DFT results

Calculations on InSbS4 (space group No. 10) (-0.5% uniaxial deformation along [010]) with r²SCAN0 yield a calculated lowest direct band-gap energy E_dir of 2.472 eV. Calculations on HfNbVN3 (space group No. 149) with HISS yield a density of states within about 0.4 eV of the Fermi energy of 0.213 states/eV per atom, a spin polarization ratio near the Fermi energy of -76.98 % and a maximum site-projected spin moment of 2.039 Bohr magnetons. With PBEsol, we obtain for CdSc2In (space group No. 12) a calculated band gap of 0.00 eV. Calculations on Rb3WO3F3 (space group R3) with optB88-vdW (remark: without LO-TO splitting) yield a highest Γ-point phonon frequency of 890 cm-1. Calculations on tetragonal scheelite BiVO4 with PBEsol yield a one-third of the trace of the high-frequency dielectric tensor of 7.199, a directionally averaged long-wavelength refractive index of 2.683 and a ne − no of -0.223. Experiment gives BiVO4 (phase not stated) a refractive index of 2.45 (at 670 nm, mean index). With PBEsol, we obtain for Cs2SrRuO6 (space group No. 225) a volume of 16.3 Å³ per atom. Calculations on ordered Cd0.5Hg0.5PbS0.5Te1.5 (space group No. 6) with PBEsol (remark: doubtful: the cell and its end members may not have kept one structure) yield a Cd3HgSTe3–Pb3HgSTe3 mixing energy (Pm endmembers as reference) of 35.63 meV/atom. With PBEsol, we obtain for CsRbSn2O3 (space group No. 166) (under an applied pressure of 1.5 GPa) a min. optical phonon freq. at Γ (imag. as negative) of 51.19 cm-1. With HSE06, we obtain for ScW2Al4 (space group No. 139) a volume of 16.4 Å³ per atom. With r2SCAN, we obtain for Sc6Co3NiZn2 (space group I4mm) a density of states within about 0.4 eV of the Fermi energy of 0.535 states/eV per atom, a spin polarization ratio near the Fermi energy of 17.48 % and a maximum site-projected spin moment of 1.385 Bohr magnetons. Calculations on Cd2Ga2O5 (space group No. 160) with r²SCAN+D3(BJ) (remark: doubtful) yield a harmonic mean of the directional hole effective masses of 1.262 m0. Calculations on CuP (space group No. 63) with PBEsol yield a volume of 14.6 Å³ per atom. Calculations on Pt3Pd5 (space group No. 166) with HISS yield a volume of 14.8 Å³ per atom. With PET-MAD-S 1.6 (machine-learned potential), we obtain for Ta2AlC MAX phase (space group P63/mmc) (-1% biaxial strain in the (11-20) plane) a volume of 14.1 Å³ per atom. With LDA, we obtain for KNaZnTe2 (space group I-4m2) (remark: without LO-TO splitting) a highest Γ-point phonon frequency of 247 cm-1. With vdW-DF-C09, we obtain for ordered KNa0.5Li0.5S0.5Se0.5 (space group No. 25) (+0.5% (100) biaxial strain) a calculated band gap of 2.57 eV.